First-principles data

Task: estimate the PET-OMAD-S (machine-learned potential) result for neutral antisite Sb on the In sublattice (Sb_{In}) (next to 2 P and 2 Sb) in ordered InP0.25Sb0.75 in P-4m2 (relative to the pure elements, supercell of 32 atoms).
Answer: defect formation enthalpy ΔH_f 1.08 eV

Q: What does PET-OMAD-S (machine-learned potential) give for a neutral Hf monovacancy (V_{Hf}) (next to 3 C and 3 N) in Hf4Zr2C3N3 in Cm (relative to the pure elements, supercell of 24 atoms)?
A: The defect formation enthalpy ΔH_f is 6.13 eV.

Task: estimate the LDA result for a neutral Pb-on-I antisite (4-fold site) in Li4PbSe2I2 in P4/mmm (36-atom cell, from the pure elements).
Answer: defect formation enthalpy ΔH_f 2.79 eV

Q: What does PBEsol give for neutral F in an interstitial position (F_{i}) in CuPt-ordered Ga0.5Al0.5As (relative to the pure elements, supercell of 28 atoms)?
A: The defect formation enthalpy ΔH_f is -2.39 eV.